NiCoPd$_{2}$Te$_{6}$ (R3) was studied in r2SCAN, where its average atomic basin volume of nickel from Bader analysis equals 13.1 Å3, its average atomic basin volume of cobalt from Bader analysis equals 12.9 Å3, its average atomic basin volume of palladium from Bader analysis equals 18.4 Å3 and its average atomic basin volume of tellurium from Bader analysis equals 28.4 Å3.
Sb$_{2}$AsP (Cm) was studied in r2SCAN+rVV10, where its average net Bader charge per Sb atom equals 0.55 e, its average net Bader charge per As atom equals -0.45 e and its average net Bader charge per P atom equals -0.65 e.
Within r2SCAN, SrAu$_{5}$In$_{2}$ (Immm) is found to have an optical reflectivity R at 450 nm of 69 %, an optical reflectivity R at 550 nm of 70 %, an optical reflectivity R at 633 nm of 70 % and an optical reflectivity R at 650 nm of 70 %.
Cr(SeO$_{3}$)$_{2}$ (P2$_{1}$/c) was studied in r2SCAN+U, where its elastic stiffness C46 equals 8.2 GPa.
Zr$_{2}$Pt (Pnma) was studied in r2SCAN, where its minimum zirconium–platinum bond distance d$_{min}$ equals 2.71 Å.
Dion–Jacobson RbCa$_{2}$Ta$_{3}$O$_{10}$ was studied in r2SCAN, where its electron density-of-states effective mass equals 0.88 m₀, its conduction band effective density of states N$_{c}$ at 300 K equals 2.1e+19 cm⁻³, its energy difference between the first and second conduction bands equals 0.25 eV, its hole eff. mass equals 3.4 m₀, its m*$_{DOS}$,h equals 9.7 m₀ and its effective valence band density of states (300 K) equals 7.6e+20 cm⁻³.
Within r2SCAN, RbBaPaO$_{4}$ (I4mm) is found to have an average net Bader charge per Rb atom of 0.83 e, an average net Bader charge per Ba atom of 1.59 e, an average net Bader charge per Pa atom of 2.89 e and an average net Bader charge per O atom of -1.33 e.
Cs$_{2}$LiTlBr$_{5}$ (Cmc2$_{1}$) was studied in r2SCAN+rVV10, where its electric field gradient (EFG) V$_{zz}$ at lithium nuclei equals 0.16 ×10²¹ V/m², its η$_{Q}$(Li) equals 0.46, its size of the Li NMR quadrupolar coupling C$_{Q}$ equals 0.156 MHz, its maximum lithium nuclear quadrupole resonance (NQR) frequency equals 0.081 MHz, its electric field gradient (EFG) V$_{zz}$ at thallium nuclei equals 4.96 ×10²¹ V/m² and its η$_{Q}$(Tl) equals 0.16.
AcPdSb (P6$_{3}$/mmc) was studied in r2SCAN+rVV10, where its σ$_{abs}$/V for a small spherical nanoparticle in water at λ = 400–700 nm equals 14 μm²/μm³ and its σ$_{abs}$/V for a small spherical nanoparticle in water at λ = 700–1350 nm equals 2.0 μm²/μm³.
Within r2SCAN, Mg$_{2}$HfZn$_{9}$ (R$\bar{3}$m) is found to have an elastic stiffness C11 of 151 GPa, an elastic stiffness C12 of 80.5 GPa, an elastic stiffness C13 of 49.7 GPa, an elastic stiffness C33 of 179 GPa, an elastic stiffness C44 of 52.4 GPa and an elastic stiffness C14 of 16.4 GPa.
Within r2SCAN+rVV10, Cs2AgAuBr2Cl4 (I4/mmm) is found to have a CBM effective mass of 0.44 m₀.
Mg$_{2}$CoBr$_{6}$ (P$\bar{3}$1m) was studied in HSE06, where its calculated lowest direct bandgap equals 3.89 eV.
Within r2SCAN, Gd$_{3}$VO$_{7}$ (C222$_{1}$) is found to have a m$_{h}$* along a of 1.3 m₀, an effective hole mass parallel to b of 3.0 m₀ and a hole eff. mass (c direction) of 3.7 m₀.
Within r2SCAN+U, Bi2NiPtO6 (R3) is found to have an E_above_hull of 49 meV per atom, a crystal density of 10.15 g/cm³ and an E$_{form}$ (SOC) of -1.054 eV atom⁻¹.
C$_{4}$H$_{14}$O$_{8}$P$_{2}$Zn (C2/c) was studied in r2SCAN+rVV10, where its calculated lowest direct bandgap equals 5.97 eV.
Within r2SCAN+rVV10, Li$_{3}$AuI$_{4}$ (Pmn2$_{1}$) is found to have a number of electrons in occupied 5d states per Au atom of 9.9, a normalized first moment of the occupied Au 5d projected density of states about the VBM of -2.07 eV, a number of electrons in occupied 5p states per I atom of 5.6 and a normalized first moment of the occupied I 5p projected density of states about the VBM of -2.04 eV.